Computed values

rearranged form of hydroxylated hexagonal La2O3(0001), with OH, recoil ejection of OH from the surface, kick along the outward normal to the group OH as a whole, which has 2 O-La bonds to the surface and whose O lies 0.76 Å below the highest atom, 1.20 nm² cell at 0 K, one trajectory after a recoil of 6.239 eV by r2SCAN molecular dynamics → max. OH restoring force 1.77 eV/Å, outward normal displacement Δz of OH at the force maximum 0.89 Å, polar emission angle of OH on clearing the surface 11 degrees, E∥ of OH as it clears the surface 0.07 eV, ro-vibrational KE of OH upon detachment from the surface 0.00 eV, slab KE as the OH fragment clears the surface 0.21 eV